Calculated properties

## AuGa1.524Al0.476 [Fm-3m, #225], random mixed crystal
DFT (r2SCAN) results
ΔE_f: -0.28 eV per atom

## beta-germanium(IV) selenide [P21/c, #14], As_Ge, atomic position 4e: 0.16, 0.5, 0.3
r²SCAN+rVV10 with HSE06 band edges results
ZPL for capture of a valence-band hole (initial charge state -1): 1.45 eV
lattice relaxation energy for hole capture by the -1 charge state: 0.37 eV
mean energy of the phonons coupled to hole capture by a centre of charge -1: 20 meV
lower bound on the HR factor for hole capture at charge -1: 19.0
classical energy barrier for hole capture by multiphonon emission at charge -1: 0.78 eV
peak emission energy E_em for hole capture at charge -1 (if radiative): 1.08 eV

## stannite CuZn2InS4 [I-42m, #121], Li_Zn, in the growth limit that most favours this defect
r²SCAN with HSE06 band edges results
remark: further charges may be stable
formation energy (charge 0, Fermi level at VBM): 0.77 eV
formation energy (charge -1, Fermi level at VBM): 1.17 eV

## Yb3Pd2Ga9 [Immm], (011) surface, ending in half a plane of Ga over Ga and Pd
DFT (r2SCAN) results
vacuum work function: 4.17 eV

## KTe3O6F(10-11) surface [R-3, #148], terminated by O over Te2O2F
DFT (r2SCAN) results
azimuthally averaged tensile surface stress: -0.2 N/m

## monoclinic zirconium(IV) oxide, (Al_Zr–Y_Zr) defect complex
DFT (r2SCAN) results
lowest energy found at a separation of 4.56 Å relative to the nearest-neighbor pair (charge state -2): 0.21 eV

## RhSbAs [P21/c, #14], V_Rh, in the growth limit that most favours this defect
r²SCAN with HSE06 band edges results
remark: further charges may be stable
formation energy (charge +1, Fermi level at VBM): 2.81 eV
formation energy (charge 0, Fermi level at VBM): 2.79 eV
formation energy (charge -1, Fermi level at VBM): 3.22 eV
formation energy (charge -3, Fermi level at VBM): 4.51 eV

## alpha-CaAlF5 [C2/c], F vacancy, site 8f at 0.22 0.02 0.61
r²SCAN with HSE06 band edges results
ZPL for capture of a valence-band hole (initial charge state 0): 7.13 eV
lattice relaxation energy for hole capture by the 0 charge state: 2.55 eV
mean energy of the phonons coupled to hole capture by a centre of charge 0: 53 meV
lower bound on the HR factor for hole capture at charge 0: 48.7
classical energy barrier for hole capture by multiphonon emission at charge 0: 2.05 eV
peak emission energy E_em for hole capture at charge 0 (if radiative): 4.57 eV

## magnesium carbodiimide (MgCN2) [P63/mmc, #194], Li_Mg, in the growth limit that most favours this defect
r²SCAN with HSE06 band edges results
remark: further charges may be stable
midgap formation energy: 0.95 eV

## TiW3(110) surface [Fm-3m, #225], terminated by TiW3 over TiW3
DFT (r2SCAN) results
azimuthally averaged tensile surface stress: 4.2 N/m

## Sr2Ti3O8 [C2/m, #12]
DFT (r2SCAN) results
Ti–O nearest-neighbor distance: 1.91 Å
Sr–O nearest-neighbor distance: 2.42 Å

## YAG (yttrium aluminium garnet), Cr_Y
r²SCAN with HSE06 band edges results
remark: further charges may be stable
free-to-bound emission linewidth at 300 K (hole capture in charge state -1): 0.73 eV

## Zr2Cr4Si5 [Ibam], neutral Si vacancy, site 8j at 0.07 0.56 0, Si-rich
DFT (r2SCAN) results
E_f: 1.87 eV

## LiB6C(011) surface [Amm2, #38], terminated by 2 C over Li, from the bulk band edges
DFT (r2SCAN) results
EA: 3.87 eV

## LiTa0.375Nb0.625O3 [R3c, #161], random mixed crystal
hybrid DFT (HSE06) results
calculated VBM–CBM gap: 5.09 eV

## bixbyite dysprosium sesquioxide, B_O
hybrid DFT (HSE06) results
remark: further charges may be stable
free-to-bound emission linewidth at 300 K (hole capture in charge state +2): 0.61 eV

## dimagnesium silicate (Mg2SiO4) [Cmc21, #36], Al_Si, in the growth limit that most favours this defect
r²SCAN with HSE06 band edges results
remark: further charges may be stable
midgap formation energy: -1.46 eV

## chalcopyrite BeSnP2, Sn_Be
r²SCAN with HSE06 band edges results
remark: further charges may be stable
charge-state transition level (2+/1+) referenced to the VBM: 1.50 eV
charge-state transition level (2+/1+) under the CBM: 0.14 eV
charge-state transition level (1+/0) referenced to the VBM: 1.61 eV
donor ionization energy (1+/0): 0.03 eV

## Er5Au2Bi(110) surface [I4/mcm, #140], terminated by Er2Bi2 over 2 Er and, on the other side, terminated by 2 Er over Au
DFT (r2SCAN) results
averaged surface energy E_surf: 1.18 J m-2
isotropic part of the mean tensile surface stress: 1.5 N/m

## In3AlSb4 [P-43m], C on Sb's site
r²SCAN+rVV10 with HSE06 band edges results
acceptor ionization energy (0/1−): 0.03 eV
charge-state transition level (0/1−) under the CBM: 0.81 eV

## Cu2BeSiSe4 [I-42m], (001) surface, ending in half a plane of Cu over 2 Se
DFT (r2SCAN) results
out-of-plane displacement of outer copper atoms (positive away from the slab centre): -1.01 Å

## ordered Zr0.75Ti0.25N(210) surface [Pm-3m, #221], terminated by ZrTiN2 over Zr2N2 and, on the other side, terminated by Zr2N2 over ZrTiN2
DFT (r2SCAN) results
averaged surface energy E_surf: 2.19 J m-2
isotropic part of the mean tensile surface stress: 1.6 N/m

## CaZn2Sb2 [P-3m1, #164], Zn_Sb
r²SCAN+rVV10 with HSE06 band edges results
N_unpaired (q = -1): 0.00
N_unpaired (q = -2): 1

## Zn4InGaO7 [P63/mmc]
DFT (r2SCAN) results
cell volume per atom: 11.8 Å³/atom